Computed values

## ordered Hg₀.₅Zn₀.₅Se₀.₇₅S₀.₂₅ (102̄) [C2, monoclinic]
r2SCAN+rVV10 results
surface formation energy: 0.43 J/m²

## Ti3BeGe4Sb2 [Cmcm], (010) surface
r2SCAN meta-GGA results
surface formation energy: 0.55 J/m²

## Sc2CS [P63/mmc], (10-12) surface
r2SCAN meta-GGA results
surface formation energy: 1.54 J/m²

## Cs2Sc5S6 [R-3m], (0001) surface
r2SCAN+rVV10 results
surface formation energy: 0.13 J/m²

## TlF₃·H₂O (100) [C2/m, monoclinic]
r2SCAN+rVV10 results
surface formation energy: 0.28 J/m²

## ordered Hf₀.₅Zr₀.₅O₂ (102̄) [P2₁, monoclinic]
r2SCAN meta-GGA results
surface formation energy: 1.50 J/m²

## SiS2 [I-42d], (112) surface
r2SCAN meta-GGA results
remark: may be polar
surface formation energy: 0.32 J/m²

## Zr₁₅Ag₂Hg₂Sb (011̄5) [R3̄m, rhombohedral]
r2SCAN+rVV10 results
surface formation energy: 1.88 J/m²